First-principles data

TaWS4 [P2/m] | PBE+D3(BJ) | calculated bandgap energy 0.00 eV
InTi2C MAX phase, uniaxial strain ∥ [11-20]: +2.25%, transverse dimensions constant | PET-MAD-S 1.6 (machine-learned potential) | strain energy 5.997 meV per atom | uniaxial stress σ (positive in tension) 5.688 GPa
SnZrPb2O6 [Fm-3m], 5 GPa | HSE06@PBE | calculated smallest valence-to-conduction band gap at the same k-point 3.670 eV
B3AlP2Sb2 [Amm2], [100]–[010] shear strain: +3.6% | DFT-PBE | density of electronic states g(E) within roughly 0.2 eV on either side of the Fermi level 0.166 states/eV per atom | strain energy 2.947 meV per atom | shear stress component 1.549 GPa